With rev-vdW-DF2//r2SCAN+rVV10, we obtain for the reaction Mo(cht)(CO)3 → Mo(cht)(CO)2* + CO* (Mo(cht)(CO)3 = tricarbonyl(cycloheptatriene)molybdenum) at a full inhibitor layer of acetic acid (bound by AcOH → C2H3O* + O* + ½ H2; 3.9 per nm²) on bare Mo(110) surface (slab cell with a surface area of 1.54 nm²) (remark: not checked against measurements; a structure isn't fully relaxed) a ΔE_rxn (separated reactants → adsorbed products) of -0.38 eV.